Computed values

DFT-PBEsol run on (11-20) CsScS2 surface [P63/mmc, No. 194], thickness t = 5.7 Å finished: surface energy per unit area = 0.54 J m⁻²
DFT (r2SCAN) run on Sr2Ti2AsSbOF2 [I4mm, No. 107], N(O), 1 of 4 replaced finished: density of states within about 0.4 eV of the Fermi energy = 0.347 states/eV per atom
MACE-MPA-0 (machine-learned potential) run on Y2HfN3 [P-3m1, No. 164], neutral V(N) (next to 3 Hf and 3 Y), 24-atom simulation cell, with respect to the elemental phases finished: E_form = 4.32 eV
DFT-PBEsol run on In2Ga4P5As [R3] finished: calculated largest Eg near the Fermi energy = 0.798 eV, calculated gap between the highest occupied and lowest unoccupied levels = 0.798 eV